Computed values

Within r²SCAN, the V_Ir–C complex in iridium dioxide (IrO2) (P42/mnm) (C next to 3 O) is found to have a minimum C-O distance of 1.31 Å and a distance from C to the nearest ideal Ir lattice site (vacant) of 1.07 Å.